First-principles data

| Compound | Space group | Case | Method | Remark | Most stable charge state at the dislocation core with the Fermi level at mid-gap [e] | Equilibrium charge state q in the bulk for E_F = E_VBM + E_g/2 [e] |
|---|---|---|---|---|---|---|
| GaAs | F-43m | boron on the gallium sublattice at the Ga core of an undissociated 60° perfect dislocation, Burgers vector 1/2⟨110⟩, line along ⟨110⟩, glide plane (111), core structure: glide set, with a 5/7 ring and a single period, one defect per 16.0 Å of line | HSE06 on r2SCAN geometries | not checked against measurements | 0.00 | 0.00 |